DFT results

* Ag2GaAlO4 (space group P-3m1): DFT (PBE) electron effective mass 0.36 m_e
* ordered W0.5Mo0.5Se2 (space group Pmma, #51): r2SCAN+rVV10 (remark: doubtful) electron effective mass 0.65 m_e
* ordered Hf0.5Ti0.5GeO4 (space group Immm, #71): PBE+U electron effective mass 0.43 m_e
* Zn3CdS2Se2 (space group Fmm2): PBE+D3(BJ) electron effective mass 0.11 m_e
* ordered ZrS0.5Se1.5 (space group Cm, #8), atomically thin sheet, 3-layer: r2SCAN+D3(BJ) (remark: doubtful) electron effective mass 0.44 m_e
* BiSbS3, atomically thin sheet: DFT (PBE) electron effective mass 0.16 m_e
* In6Te2SeS3 (space group Cm, #8): PBE+D3(BJ) (remark: doubtful: the gap is so narrow that the bands may be inverted) electron effective mass 0.08 m_e
* ordered CdGe0.5Si0.5O3 (space group P21/c, #14): mBJ electron effective mass 0.33 m_e
* H5As2PO10 (space group P-1, #2): rev-vdW-DF2 electron effective mass 0.57 m_e
* r-boron nitride (space group R3m, #160): non-SCC DFTB+LJ (tight binding) electron effective mass 0.81 m_e
* ordered Ge0.5Sn0.25Si0.25O2 (space group Pmmm, #47): DFT (PBE) electron effective mass 0.25 m_e
* LaGe2TaO8 (space group I-4m2): DFT (PBE) electron effective mass 0.44 m_e
* ordered Na0.5Li0.5Ta0.5Nb0.5O3 (space group R3, #146): DFT (r2SCAN) electron effective mass 1.43 m_e
* ordered GaTe0.5S0.5 (space group R3m, #160): rev-vdW-DF2 electron effective mass 0.19 m_e
* ordered Li2Se0.25S0.75 (space group Pm-3m, #221): DFT (PBE) electron effective mass 0.40 m_e
* ordered AlAs0.25P0.75 (space group P-43m, #215): DFT (PBE) electron effective mass 0.30 m_e